First-principles data

Cs₂MnO₂ (I4/mmm, tetragonal) by r2SCAN+rVV10 => maximum local magnetic moment 3.34 μB, magnetization 0.00 T, lowest energy among non-FM spin configurations, referenced to FM -71.6 meV per magnetic atom
CuNi3O4 (C2/m) by r2SCAN+U (remark: the magnetic order is undecided) => magnetization M 0.1 Bohr magnetons per atom